c-indium oxide, F(i)–H(i), charge 0, C1 symmetry, atom: the defect's H, with 1 O as neighbours
functional: r2SCAN
highest single-atom vibrational wavenumber with all other atoms frozen: 3358 cm⁻¹
Einstein-oscillator wavenumber ν̃_E for one atom vibrating along its second-stiffest axis in an otherwise rigid lattice: 956 cm⁻¹
lowest vibrational wavenumber from the single-atom partial Hessian (all other atoms frozen): 923 cm⁻¹

orthorhombic (Pca2_1) Hf0.5Zr0.5O2(001) ferroelectric capacitor with V-terminated VN(111) electrodes at zero bias, 8 cation planes thick, ordered alloy, rock-salt VN strained to fit the film, abrupt single-domain model, polarization counted from cubic fluorite, at the interface that the polarization points toward
functional: r2SCAN+rVV10
remark: not checked against measurements
distance along the interface normal from the film's last cations to the 1st electrode layer: 2.49 angstrom
buckling of the interfacial electrode plane: 0.28 angstrom
Bader charge per unit area of the electrode half nearer the interface: 1.63 e/nm²
⟨q_Bader⟩ of the film's outermost O atoms: -1.33 e
max. height of film O above the film's terminating cation layer: 0.97 angstrom